DFT results

ScZr<sub>3</sub>Os<sub>4</sub> in Im-3m, spin-orbit: if heavy by the Boltzmann equation for a metal (r2SCAN, scaled by Ziman's formula, with PBEsol's spin-orbit correction) -> electrical resistivity due to phonon scattering at 77 K in the Ziman approximation, using r2SCAN with any correction for spin-orbit interaction 0.47 μΩ·cm
Lu<sub>4</sub>As<sub>3</sub>Se in Cmmm, spin-orbit: if heavy by the Boltzmann equation for a metal (r2SCAN, scaled by Ziman's formula, with PBEsol's spin-orbit correction) -> electrical resistivity due to phonon scattering at 77 K in the Ziman approximation, using r2SCAN with any correction for spin-orbit interaction 2.69 μΩ·cm
La<sub>3</sub>Sb<sub>2</sub>Te in Immm, spin-orbit: if heavy by the Boltzmann equation for a metal (r2SCAN, scaled by Ziman's formula, with PBEsol's spin-orbit correction) -> electrical resistivity due to phonon scattering at 77 K in the Ziman approximation, using r2SCAN with any correction for spin-orbit interaction 4.50 μΩ·cm
IrPt in R-3m by the Boltzmann equation for a metal (r2SCAN, scaled by Ziman's formula, with PBEsol's spin-orbit correction) -> electrical resistivity due to phonon scattering at 77 K in the Ziman approximation, using r2SCAN with any correction for spin-orbit interaction 2.23 μΩ·cm
Al<sub>2</sub>SbTe in P4/mmm, spin-orbit: if heavy by the Boltzmann equation for a metal (r2SCAN, scaled by Ziman's formula, with PBEsol's spin-orbit correction) -> electrical resistivity due to phonon scattering at 77 K in the Ziman approximation, using r2SCAN with any correction for spin-orbit interaction 2.13 μΩ·cm
Pt<sub>2</sub>Al in Fm-3m, spin-orbit: if heavy by the Boltzmann equation for a metal (r2SCAN, scaled by Ziman's formula, with PBEsol's spin-orbit correction) -> electrical resistivity due to phonon scattering at 77 K in the Ziman approximation, using r2SCAN with any correction for spin-orbit interaction 0.64 μΩ·cm
TaMo in Cmmm by the Boltzmann equation for a metal (r2SCAN, scaled by Ziman's formula, with PBEsol's spin-orbit correction) -> electrical resistivity due to phonon scattering at 77 K in the Ziman approximation, using r2SCAN with any correction for spin-orbit interaction 0.99 μΩ·cm
TiWN<sub>2</sub> in P-6m2, spin-orbit: if heavy by the Boltzmann equation for a metal (r2SCAN, scaled by Ziman's formula, with PBEsol's spin-orbit correction) -> electrical resistivity due to phonon scattering at 77 K in the Ziman approximation, using r2SCAN with any correction for spin-orbit interaction 1.83 μΩ·cm
AsTeSe<sub>4</sub> in C2/m by the Boltzmann equation for a metal (r2SCAN, scaled by Ziman's formula, with PBEsol's spin-orbit correction) -> electrical resistivity due to phonon scattering at 77 K in the Ziman approximation, using r2SCAN with any correction for spin-orbit interaction 17.15 μΩ·cm
YPd<sub>2</sub>Au in P4/mmm, spin-orbit: if heavy by the Boltzmann equation for a metal (r2SCAN, scaled by Ziman's formula, with PBEsol's spin-orbit correction) -> electrical resistivity due to phonon scattering at 77 K in the Ziman approximation, using r2SCAN with any correction for spin-orbit interaction 2.17 μΩ·cm
LiAg<sub>6</sub>Au in P4/mmm, spin-orbit: if heavy by the Boltzmann equation for a metal (r2SCAN, scaled by Ziman's formula, with PBEsol's spin-orbit correction) -> electrical resistivity due to phonon scattering at 77 K in the Ziman approximation, using r2SCAN with any correction for spin-orbit interaction 0.67 μΩ·cm
RbLiScIn<sub>3</sub>Te<sub>6</sub> in R3m, spin-orbit: if heavy by the Boltzmann equation for a metal (r2SCAN, scaled by Ziman's formula, with PBEsol's spin-orbit correction) -> electrical resistivity due to phonon scattering at 77 K in the Ziman approximation, using r2SCAN with any correction for spin-orbit interaction 15.73 μΩ·cm
Li<sub>3</sub>BiTe in I4/mmm, spin-orbit: if heavy by the Boltzmann equation for a metal (r2SCAN, scaled by Ziman's formula, with PBEsol's spin-orbit correction) -> electrical resistivity due to phonon scattering at 77 K in the Ziman approximation, using r2SCAN with any correction for spin-orbit interaction 9.61 μΩ·cm
NiAs-type ScTe, spin-orbit: if heavy by the Boltzmann equation for a metal (r2SCAN, scaled by Ziman's formula, with PBEsol's spin-orbit correction) -> electrical resistivity due to phonon scattering at 77 K in the Ziman approximation, using r2SCAN with any correction for spin-orbit interaction 7.31 μΩ·cm
W<sub>5</sub>Si<sub>9</sub>P in I4mm, spin-orbit: if heavy by the Boltzmann equation for a metal (r2SCAN, scaled by Ziman's formula, with PBEsol's spin-orbit correction) -> electrical resistivity due to phonon scattering at 77 K in the Ziman approximation, using r2SCAN with any correction for spin-orbit interaction 3.91 μΩ·cm
HfTiN in Cmmm by the Boltzmann equation for a metal (r2SCAN, scaled by Ziman's formula, with PBEsol's spin-orbit correction) -> electrical resistivity due to phonon scattering at 77 K in the Ziman approximation, using r2SCAN with any correction for spin-orbit interaction 3.22 μΩ·cm
Hf<sub>2</sub>As<sub>3</sub>Se in P4mm, spin-orbit: if heavy by the Boltzmann equation for a metal (r2SCAN, scaled by Ziman's formula, with PBEsol's spin-orbit correction) -> electrical resistivity due to phonon scattering at 77 K in the Ziman approximation, using r2SCAN with any correction for spin-orbit interaction 3.00 μΩ·cm
InSb-IV in Cmcm by the Boltzmann equation for a metal (r2SCAN, scaled by Ziman's formula, with PBEsol's spin-orbit correction) -> electrical resistivity due to phonon scattering at 77 K in the Ziman approximation, using r2SCAN with any correction for spin-orbit interaction 6.52 μΩ·cm
Ta<sub>2</sub>VRe<sub>2</sub> in I4mm by the Boltzmann equation for a metal (r2SCAN, scaled by Ziman's formula, with PBEsol's spin-orbit correction) -> electrical resistivity due to phonon scattering at 77 K in the Ziman approximation, using r2SCAN with any correction for spin-orbit interaction 0.60 μΩ·cm
Mg<sub>2</sub>HfAlB<sub>8</sub> in P6/mmm, spin-orbit: if heavy by the Boltzmann equation for a metal (r2SCAN, scaled by Ziman's formula, with PBEsol's spin-orbit correction) -> electrical resistivity due to phonon scattering at 77 K in the Ziman approximation, using r2SCAN with any correction for spin-orbit interaction 0.32 μΩ·cm
Hf2BeSi in Amm2, spin-orbit: if heavy by the Boltzmann equation for a metal (r2SCAN, scaled by Ziman's formula, with PBEsol's spin-orbit correction) -> electrical resistivity due to phonon scattering at 77 K in the Ziman approximation, using r2SCAN with any correction for spin-orbit interaction 3.86 μΩ·cm
Li<sub>2</sub>Y<sub>2</sub>MgHfZr<sub>2</sub>N<sub>7</sub> in R3m, spin-orbit: if heavy by the Boltzmann equation for a metal (r2SCAN, scaled by Ziman's formula, with PBEsol's spin-orbit correction) -> electrical resistivity due to phonon scattering at 77 K in the Ziman approximation, using r2SCAN with any correction for spin-orbit interaction 3.21 μΩ·cm
ReB<sub>2</sub> in R-3m, spin-orbit: if heavy by the Boltzmann equation for a metal (r2SCAN, scaled by Ziman's formula, with PBEsol's spin-orbit correction) -> electrical resistivity due to phonon scattering at 77 K in the Ziman approximation, using r2SCAN with any correction for spin-orbit interaction 1.36 μΩ·cm
W2RhPt3 in Pmm2, spin-orbit: if heavy by the Boltzmann equation for a metal (r2SCAN, scaled by Ziman's formula, with PBEsol's spin-orbit correction) -> electrical resistivity due to phonon scattering at 77 K in the Ziman approximation, using r2SCAN with any correction for spin-orbit interaction 2.26 μΩ·cm